Simulation summary

[transition-state theory on RPBE with PBEsol's prefactor] one Nb adatom at the triangular-microfaceted B step of the Ti(0001) surface (remark: the same calculation in r2SCAN+rVV10 missed its lab check on barriers; the adatom is metastable, as it's lower once it enters or rearranges the surface; only a scale, as the barrier is under 3 kT): hop frequency per pathway on the terrace at 25 °C = 2.9e+11 s⁻¹, hop frequency per pathway on the terrace at 100 °C = 4.4e+11 s⁻¹, hop frequency per pathway on the terrace at 250 °C = 7.3e+11 s⁻¹, hop frequency per pathway on the terrace at 400 °C = 9.6e+11 s⁻¹
[transition-state theory on r2SCAN+rVV10] Al/Al(111), single adatom at a B-type step with alternating Al and Ge edge atoms (remark: this method missed its lab check on barriers; the adatom is metastable, as it's lower once it enters or rearranges the surface; the added element's arrangement is assumed): hop frequency per pathway on the terrace at 25 °C = 4.1e+10 s⁻¹, hop frequency per pathway on the terrace at 100 °C = 1e+11 s⁻¹